Calculated properties

## BaSr3Zn8Al2Sn6 (Fmm2)
PET-MAD-S 1.6 (machine-learned potential) results
heat of formation: -0.41 eV atom⁻¹

## Y3Au2Ag (P4/mmm, #123), neutral Y-site vacancy (V(Y)) (14-fold site), cell size N_atoms = 24
r²SCAN results
density of states within about 0.4 eV of the Fermi energy: 0.682 states/eV per atom

## Mg3SSe2 (Cc, #9)
HSE06 results
minimum nearest-neighbour distance: 2.459 Å

## Ni2GaP (P2_1/c, #14)
PBEsol results
heat of formation: -0.55 eV atom⁻¹